First-principles data

| Compound | Space group | Functional | Remark | Mixing enthalpy with respect to P3m1 NiCo₂Pd and P3m1 NiCo₂Pt [meV per atom] |
|---|---|---|---|---|
| Ni4Co8PdPt3 | P3m1 | HSE12s | doubtful: it includes the strain energy of another functional's geometry | -37.17 |